DFT results

Formula; Case; Method; Remark; Result
bare (0001) face of beta-Si3N4; N atom (bonded to 2 H and C, and to Si of the surface) of intact adsorbed aniline, areal coverage of 0.67 per square nanometer; HSE06 ΔSCF on r²SCAN+rVV10 geometries; "not checked against measurements; the surface is metastable, as it has a lower form"; N 1s core-level shift with respect to N bound to 2 H and C in gaseous aniline 2.09 eV
α-cristobalite SiO2(101) with 4.9 single silanols per nm²; "N atom (in C6H17N2OZr; bonded to 2 C and Zr; one of 2 alike) of the adsorbed product of the step O-Zr(NEtMe)3* + H2O → O-Zr(NEtMe)2(OH)* + HNEtMe (earlier: Zr(NEtMe)4 binds at O-H and loses NEtMe as HNEtMe), coverage 0.61 per nm²"; PBEsol ΔSCF on r²SCAN+rVV10 geometries; "not checked against measurements; the product may have lower forms"; ΔE_B(N 1s) relative to N bound to 2 C and Zr in TEMAZr vapor 0.07 eV